We ran one-shot HSE06 on r2SCAN+rVV10 orbitals and geometries on an m-ZrO₂ (111) slab in vacuum (P21/c, 5 cation layers) (HF coverage of 1 per 49 Å² on each side) (remark: not checked against measurements; sensitive to the arrangement of H) and found that its change in ionisation energy from the bare film (from the bulk band edge, mean of both faces) is 0.45 eV. When a free-standing (101) film of 8 cation layers cut from polar orthorhombic (Pca21) HfO2 (polar axis c, at +1.5% biaxial strain, with 1 × (OH⁻ added on the positive face and H⁺ added on the negative face) per 37 Å² cell) is calculated with one-shot HSE06 on r2SCAN+rVV10 orbitals and geometries (remark: not checked against measurements; sensitive to the arrangement of H), the change in ionisation energy from the bare film (from the bulk band edge, mean of both faces) is 0.06 eV. When an isolated slab with 5 metal-atom layers built from bulk ferroelectric Pca21 Hf₀.₅Zr₀.₅O₂ in the (111) orientation (Ps along c, interleaved Hf and Zr atomic layers, double-sided H₂O adsorption, 4 per side per 45 Å² cell) is calculated with one-shot HSE06 on r2SCAN+rVV10 orbitals and geometries (remark: not checked against measurements; some molecules are loosely bound and turn easily; sensitive to the arrangement of H), the change in ionisation energy from the bare film (from the bulk band edge, mean of both faces) is -1.43 eV. We ran one-shot HSE06 on r2SCAN+rVV10 orbitals and geometries on a free-standing (100) film of 6 cation layers cut from rutile (P42/mnm) TiO2 (2×2 cell, with 1 H2O taken up on each face per 54 Å² cell) (remark: not checked against measurements; sensitive to the arrangement of H) and found that its change in ionisation energy from the bare film (from the bulk band edge, mean of both faces) is -0.29 eV.